Cu2BeSiS4 in I-42m, #121; HSE; theoretical band gap 2.71 eV
BiScO4 in P2/c, #13; r2SCAN+rVV10; enthalpy of formation -2.21 eV atom⁻¹
(10-11)-oriented Au2InBi2 surface in P6_3/mmc, #194; r2SCAN+rVV10; surface formation energy 0.65 J m-2
Sc2HfC2Bi2 in R-3m, #166; r2SCAN+D4; bulk modulus K 64 GPa
YHf2Re6 in Cmcm, #63, species: O2; r²SCAN; negative of the reaction energy for O2 uptake 12.33 eV per molecule; first-step O2 uptake by mass 1.5 %
lithium dichromate in C2/m, #12; r2SCAN+rVV10; enthalpy of formation -1.94 eV atom⁻¹
Ni23Ge6Se4 in C222, #21; r2SCAN+rVV10; atomic volume 12.3 Å³ per atom
KNa11Rh6F36 in P3, #143; r²SCAN; enthalpy of formation -2.36 eV atom⁻¹
Ba11PbBi8Te4O36 in P1, #1; HSE; theoretical band gap 3.24 eV
NaBa8Al12SbO24 in Pm-3m, #221; r²SCAN; net spin moment 0.00 μ_B/atom
Y2MgAl in Fm-3m, #225, element: Al; r²SCAN; surface energy of the most stable facet and termination 1.14 J m-2
(0001)-oriented Ca2MgPd13Si2 surface in R3m, #160; r²SCAN; surface formation energy 1.20 J m-2
Gd2MgNiO6 in P2_1/c, #14; r²SCAN; largest local moment 6.86 μ_B; saturation magnetization 0.00 T; energy gain of the FM state over the most stable alternative spin configuration -2 meV per magnetic atom
TaSe2 in C2/m; r2SCAN+rVV10; theoretical band gap 0.00 eV [experimental value: TaSe2 (phase not stated): band gap = 0 eV (a metal, no gap)]
AgCuZnSiS4 in Pc, #7; HSE; theoretical minimum vertical gap between the valence and conduction bands 2.95 eV; theoretical electronic band gap Eg with SOC included 2.94 eV; ρ 4.16 g/cc; formation energy ΔEcp relative to the most competing phases 0 meV atom⁻¹
Hg4Zr11N10 in C2/m, #12; r²SCAN (remark: with most of the surface rearranged); Wulff shape elongation 1.08; Wulff shape flatness 4.59; Wulff area fraction of the main facet family 72 %; average surface energy γ_avg of the Wulff particle 0.76 J m-2; formation energy at a particle size of 5 nm -1.432 eV atom⁻¹; degree of sphericity of the equilibrium crystal habit 0.61
Sc3AlO6 in R-3; r²SCAN; zero-frequency permittivity ε(0) used in polaron modelling 13.2; ⟨ħω_LO⟩ 90 meV
(103)-oriented TmTcN2 surface in Pnma, #62; r²SCAN (remark: on (103), C next to Tc, H to Tc and Tm); r2SCAN dissociative adsorption energy of CH4 (adjacent fragments) -0.76 eV
(001)-oriented LiCuHf2N2Se2 surface in P2/m, #10, slab: large; the study of adsorption in HSE06+D4 (starting from r2SCAN's structures); CO adsorption energy (HSE06+D4) -0.89 eV
Cs6RbSiAs7S15 in P1; r2SCAN+rVV10; modulus of elasticity in shear 7 GPa; elastic modulus 18 GPa
K2Pt3Ge3 in Cmcm, #63; r²SCAN; atomic volume 23.9 Å³ per atom
Sc2CCl2 in R-3m, #166; rev-vdW-DF2; atomic volume 17.9 Å³ per atom
tantalum tetrafluoride in I4/mmm, #139; r2SCAN+D4; atomic volume 13.3 Å³ per atom
4H-indium arsenide in P6_3mc, #186; r2SCAN+rVV10; ρ 5.60 g/cc; formation energy ΔEcp relative to the most competing phases -270 meV atom⁻¹; crystal binding energy relative to isolated atoms 3.21 eV atom⁻¹ [experimental value: InAs (cubic, F-43m): density = 5.67 g/cm³ (298 K); InAs (zinc blende, F-43m): cohesive energy = 549 kJ/mol]
PbLa3Sb4Se4S8 in P1, #1; r2SCAN+rVV10; modulus of elasticity in shear 19 GPa; elastic modulus 50 GPa
(102)-oriented Sc5Hf2Ta3Os10 surface in I4/mmm, #139; r²SCAN; surface formation energy 3.06 J m-2
copper(I) perrhenate in I-4, #82; r²SCAN; net spin moment 0.00 μ_B/atom
HfZr4N in C2/c, #15; r²SCAN; enthalpy of formation -0.69 eV atom⁻¹
Sb2TeSe2 in Pnma, #62; r2SCAN+rVV10; net spin moment 0.00 μ_B/atom
TaMoFeCoSi2 in Pmn2_1, #31; HSE; theoretical band gap 0.00 eV
AlSi2C2N in Cmc2_1, #36; DD-RSH-CAM; theoretical difference between the lowest direct and fundamental band gaps (E_dir − Eg) in DD-RSH-CAM 0.00 eV
CdZnBe2Te4 in I-4; r2SCAN+rVV10; ρ 5.55 g/cc; formation energy ΔEcp relative to the most competing phases 20 meV atom⁻¹; crystal binding energy relative to isolated atoms 3.07 eV atom⁻¹